Computed values

Within optB88-vdW//r2SCAN+rVV10, the reaction W(CO)6 → W(CO)5* + CO* at a full inhibitor layer of aniline (bound by aniline → C6H6N* + ½ H2; 4.5 per nm²) on bare TiN(100) surface (lateral cell area: 1.78 nm²) (remark: not checked against measurements; an unconfirmed saddle) is found to have a saddle-point energy relative to the isolated reactants of 1.87 eV and a change in transition-state energy due to the inhibitor (inhibited − uninhibited, most favorable site on each) of 2.72 eV.
Within ωB97M-V//r2SCAN+rVV10, the reaction O-H* + Ru(C6H6)(chd) → O-Ru(C6H6)(chd·H)* (Ru(C6H6)(chd) = (benzene)(1,3-cyclohexadiene)ruthenium) on a-Al<sub>2</sub>O<sub>3</sub> with a surface OH coverage of 7.2 per nm² (lateral cell area: 1.11 nm²) (remark: not checked against measurements; one patch of a glass that a learned potential made; other bonds change too; the slab has a lower form) is found to have a reaction energy with the products still adsorbed and the surface annealed, referenced to the separated reactants of -1.22 eV.
The reaction Ru(dmbd)(CO)3 → Ru(dmbd)(CO)2* + CO (Ru(dmbd)(CO)3 = tricarbonyl(2,3-dimethylbutadiene)ruthenium) on bare noncrystalline HfO<sub>2</sub> (1.19 nm² surface unit cell, gas-phase pressure of 10 Pa) was studied in transition-state theory on HSE06-D3(BJ)//r2SCAN+rVV10 (remark: r2SCAN+rVV10 missed its lab check on sticking probabilities; a lower path may exist; one patch of a glass that a learned potential made), where its log10 of the net rate per site in s⁻¹ at 150 °C, ignoring competing reactions equals -4.5, its log10 of the net rate per site in s⁻¹ at 250 °C, ignoring competing reactions equals -3.7, its log10 of the net rate per site in s⁻¹ at 350 °C, ignoring competing reactions equals -3.6 and its log10 of the net rate per site in s⁻¹ at 450 °C, ignoring competing reactions equals -3.4.
The reaction Si-H* + GeCl4 → Si-Cl* + GeHCl3 on Si<sub>0.5</sub>Ge<sub>0.5</sub>(100)-(2×1) slab with one H adsorbed on each atom of the surface dimers (1.22 nm² surface unit cell, gas-phase pressure of 10 Pa) was studied in transition-state theory on rev-vdW-DF2//r2SCAN+rVV10 (remark: this method missed its lab check on sticking probabilities; one random arrangement of the alloy; with estimated vibrations), where its log10 of the net rate per site in s⁻¹ at 150 °C, ignoring competing reactions equals -9.9, its log10 of the net rate per site in s⁻¹ at 250 °C, ignoring competing reactions equals -7.9, its log10 of the net rate per site in s⁻¹ at 350 °C, ignoring competing reactions equals -6.5 and its log10 of the net rate per site in s⁻¹ at 450 °C, ignoring competing reactions equals -5.5.
Within rev-vdW-DF2//r2SCAN+rVV10, the reaction MoCl5 → MoCl5* (between the inhibitors) at a full inhibitor layer of 1-octanethiol (bound by OctSH → C8H17S* + ½ H2; 6.1 per nm²), less one molecule per cell, on W (110), bare (lateral cell area: 1.48 nm²) (remark: not checked against measurements; the inhibitors move aside, over an unknown barrier) is found to have an energy of the adsorbed products relative to the separated reactants of -3.61 eV.
The reaction O-H* + Ni(dmap)2 → O-Ni(dmap)* + Hdmap (Ni(dmap)2 = bis(1-dimethylamino-2-propoxo)nickel) at a full inhibitor layer of (dimethylamino)trimethylsilane (bound by SiMe3(NMe2) + H* → SiC3H9* + C2H7N; 2.8 per nm²) on a-SiO<sub>2</sub> with a surface OH coverage of 4.1 per nm² (lateral cell area: 1.45 nm²) was studied in HSE06-D3(BJ)//r2SCAN+rVV10 (remark: not checked against measurements; from a constrained structure, not a true saddle; its electronic state is in doubt; one patch of a glass that a learned potential made; the slab has a lower form), where its saddle-point energy relative to the isolated reactants equals 2.20 eV and its change in transition-state energy due to the inhibitor (inhibited − uninhibited, most favorable site on each) equals 4.01 eV.
Within r2SCAN+rVV10, tricarbonyl(trimethylenemethane)ruthenium adsorbed on a full inhibitor layer of 1-hexene (bound by BuCHCH2 → C6H11* + ½ H2; 4.4 per nm²) on Ru (0001), bare (lateral cell area: 1.57 nm²) is found to have a shortest intermolecular H···H contact (molecule to inhibitor) of 2.16 Å, a precursor Ru height relative to the top of the undisturbed layer (highest heavy atom) of 1.0 Å and a net QTAIM (Bader) charge of the adsorbed species of -0.01 e.
Within transition-state theory on HSE06-D3(BJ)//r2SCAN+rVV10 (no better than guessing on published processes), the initial uptake of bis(cyclopentadienyl)dimethylhafnium with no inhibitor on native oxide on Co (wurtzite CoO(0001), 5.7 bridging OH nm⁻²) versus amorphous SiO<sub>2</sub> (4.1 OH nm⁻²) (partial pressure of the precursor: 10 Pa) (remark: r2SCAN+rVV10 missed its lab check on sticking probabilities; first steps on ideal surfaces, not a film's selectivity; one patch of a glass that a learned potential made; the slab has a lower form; this approach missed its lab check on selectivity; uptake on oxidised Co is rough) is found to have a log₁₀ of the uptake selectivity ratio, oxidized Co over SiO<sub>2</sub>, at 150 °C of -3.4, a log₁₀ of the uptake selectivity ratio, oxidized Co over SiO<sub>2</sub>, at 250 °C of -3.9 and a log₁₀ of the uptake selectivity ratio, oxidized Co over SiO<sub>2</sub>, at 350 °C of -4.2.